Crystal & Symmetry & System & Functional & Remark & Result \\
\hline
bare Au(111) & - & ordered monolayer of the carboxylic acid C9H18O2 (R-COOH → RCOO* + ½ H2, R = octyl), 4.58 molecules per nm², 1 per cell & rev-vdW-DF2 & this kind of calculation missed its lab check; without the herringbone reconstruction & film thickness from the topmost atom of the uncoated substrate to the topmost atom of the monolayer, ignoring hydrogen 11.1 angstrom \\
dried amorphous SiO2, with strained, exposed Si and 1.4 free OH per nm² & - & C atom (bonded to 2 H, N and C; one of 4 alike) of intact adsorbed Hf(NEtMe)4, coverage 0.69 per nm² & PBEsol ΔSCF on r2SCAN+rVV10 geometries & not checked against measurements; one small patch, and a learned potential made the glass; the surface is metastable, as it has a lower form; at best metastable, as a reacted form is lower & C 1s binding energy shift relative to C bonded to 2 H, N and C in gas-phase Hf(NEtMe)4 0.14 eV \\
titanium nitride & #225 & [1-10] shear on (110) at fixed hydrostatic p = 8 GPa, other σ_ij relaxed, σ and ε taken with respect to the unsheared state at p & r2SCAN meta-GGA & past the first instability in r2SCAN & ρv² of the slowest elastic wave under 14% shear strain 94.7 GPa; ρv² of the slowest elastic wave under 17.5% shear strain 50.5 GPa \\
anatase TiO2 with 1 Y for Ti and 1 interstitial H in 8 formula units & - & lowest arrangement found, stress-free, space group P1 & GGA-PBEsol & not checked against measurements & wavenumber of the lowest-lying optic mode at the Brillouin-zone centre (25-atom cell, no LO–TO splitting) 51 cm-1; highest optical phonon frequency at q = 0 (25-atom cell, no non-analytical correction) 3393 cm-1 \\